Computed values

tetragonal Sr2Fe3RuSi4 (P4/nmm, no. 129)
functional: DFT-r2SCAN
density: 5.12 g/cm³
energy above competing phases: 93 meV/atom
cohesive energy: 4.62 eV/atom
states at Fermi level: 0.46 per eV per atom